Simulation summary

When the Sn2V(0001) surface in P6222 (9.7 Å film) is calculated with HSE12 (remark: doubtful), the workfunction is 4.1 eV.
When a mercury substitutional on silver (Hg_Ag) in Ag3NaTe4Ti in P-43m (1 in 12) is calculated with r2SCAN, the net spin magnetisation per cell is 1 μB and the maximum local spin moment is 0.496 μB.
We ran PBEsol+D3(BJ) on an indium substitutional on gold (In_Au) in AuBaGeZn2 in I4mm (1 in 5) (remark: doubtful: it includes the strain energy of another functional's geometry) and found that its substitutional energy is 0.5 eV.
We ran PBEsol on As substituting for P in AgCuPS4 in I-4 (1 in 5) and found that its density of electronic states g(E) within roughly 0.4 eV on either side of the Fermi level is 0.585 states/eV per atom.
When a neutral sodium-on-silver antisite (Na_Ag) in AgAsNa2S4 in I-4 (32-atom cell, from the pure elements) is calculated with MACE-MPA-0 (machine-learned potential), the formation enthalpy is -1.7 eV.
We ran HSE06 on a neutral hydrogen interstitial (H_i) in Cd4Se5TeZn2 in Cm (36-atom cell) and found that its calculated largest gap near EF is 1.464 eV and its calculated HOMO-LUMO gap is 0.000 eV.
We ran PBEsol on GaNi7P2 in I4/mmm and found that its average volume per atom is 11 Å³ per atom.
When a neutral O vacancy (site 2 of 7) in LiInP2O7 in P21 (44-atom cell) is calculated with HSE06, the calculated largest gap near EF is 5.257 eV and the calculated HOMO-LUMO gap is 5.257 eV.
When AgAu3Hg4S2Se2 in P1 is calculated with PBEsol, the conduction-band effective mass is 0.21 m_0.
When the C8La(10-10) surface in P6/mmm (8.6 Å film) is calculated with HSE06, the calculated band-gap energy is 0.0 eV.
When Bi2S2Te in C2/m is calculated with LDA, the calculated band-gap energy is 1.2 eV.
We ran PET-OMAD-S (machine-learned potential) on BCuHg2S4 in I-4 and found that its average volume per atom is 19 Å³ per atom.
When a mercury substitutional on indium (Hg_In) (site 2 of 3) in Al5As2In3P6 in Pm (1 in 6) is calculated with GAM (remark: doubtful: the moment doesn't fit the electron count, so bands are partly filled on this k-mesh), the net spin magnetisation per cell is 0.676 μB and the maximum local spin moment is 0.099 μB.
We ran vdW-DF-cx on a slab model of the (001) surface of CaIn2Pd (about 8 Å thick, with Al for the outermost In) and found that its workfunction is 4.1 eV.
When Si5Sr3 in P31m is calculated with PBEsol, the density of electronic states g(E) within roughly 0.4 eV on either side of the Fermi level is 0.329 states/eV per atom.
When a neutral Zr-on-Ti antisite in ZrTi2PdO in I4/mcm (30-atom cell) is calculated with SCAN+rVV10, the density of electronic states g(E) within roughly 0.4 eV on either side of the Fermi level is 0.741 states/eV per atom.